Crystal  Method  Remark  E<sub>ads</sub> (vs. isolated atom, negative = bound) [eV]
a single Pd adatom on one layer of pseudomorphic Pd on Cu(100)  GGA-PBEsol  the same calculation in r2SCAN+rVV10 missed its lab check on metal adatoms; the adatom is partly embedded, or the surface buckles under it; the added element's arrangement is assumed  -3.612
a single Ag adatom on two layers of pseudomorphic Ag on Mo(110)  RPBE  the same calculation in r2SCAN+rVV10 missed its lab check on metal adatoms; the added element's arrangement is assumed  -1.782
single cobalt adatom on Ta(110) whose surface layer is a quarter Ru  r²SCAN+rVV10  this method missed its lab check on metal adatoms; the added element's arrangement is assumed  -4.461